Simulation summary

r2SCAN meta-GGA predicts that the Cr₂Mn₃H₅(110) surface (I4/mmm) has a work function of 4.2 eV.
r2SCAN+rVV10 predicts that PbAuInO₅ (P1̄) has a volume of 13 Å³/atom.
r2SCAN meta-GGA predicts that GaAlTa2O8 (I-4) has a formation energy of -2.9 eV/atom.
r2SCAN meta-GGA gives the (111) surface of Ni2FeGa (Fm-3m) a surface energy of 2.0 J/m2.
r2SCAN meta-GGA predicts that CaZrO (I41md) has a density of 4.57 g/cm³, an energy above competing phases of 461 meV/atom, a cohesive energy of 5.22 eV/atom and a states at Fermi level of 0.53 per eV per atom.
r2SCAN meta-GGA gives the Li₃NbTe₄(100) surface (P4̄3m) a surface energy of 0.2 J/m2.
PBEsol+DMFT at 600 K with a fixed double counting, paramagnetic gives K₂Ti₅Te₈ (Pm) (double counting: fixed, bands: pbesol, kelvin: 600) a paramagnet's gap by DMFT of 0.0 eV, a mass enhancement by DMFT of 1.75, an electronic heat capacity coefficient γ by DMFT, per formula unit of 85.8 mJ/(mol K²), a paramagnet's largest lasting local moment along one axis by DMFT of 0.78 μB and a largest instantaneous local moment along one axis by DMFT of 1.75 μB.
r2SCAN meta-GGA predicts that PtBe₂B₂ (Aea2) has a density of 8.75 g/cm³, an energy above competing phases of 242 meV/atom and a cohesive energy of 5.30 eV/atom.
HSE06+D3 gives Mg₃SbP (Pba2) a formation energy of -0.6 eV/atom.
r2SCAN+U+rVV10 predicts that Cu₃FeGaRh₃O₉ (P3m1) has a shear modulus of 50 GPa and a Young's modulus of 138 GPa.
r2SCAN+rVV10 gives Sc₃AsSe₆ (F222) a net magnetic moment of 0.0 μB/atom.
HSE06 hybrid DFT gives CuAsO₃ (C2/m) a calculated band gap of 1.2 eV.
r2SCAN meta-GGA predicts that the TiAu₄(121) surface (I4/m) has a surface energy of 1.2 J/m2.
r2SCAN meta-GGA predicts that Ba₃Zn₂O₅ (Cmce) has a formation energy of -2.4 eV/atom.
r2SCAN+rVV10 predicts that Ba₃BiAs (Pnma) has a density of 5.17 g/cm³, an energy above competing phases of 25 meV/atom and a cohesive energy of 3.71 eV/atom.
r2SCAN+rVV10 gives Cd₂AsSe₄F (P2₁) a volume of 25 Å³/atom.